Crystal & Symmetry & Theory & Shortest bond length from Lu to its first coordination sphere [angstrom] & Largest Lu–ligand distance in the first coordination shell [angstrom] \\
\hline
monoclinic Au3LuAs2 & C2/m, #12 & DFT-PBEsol & 2.817 & 3.468 \\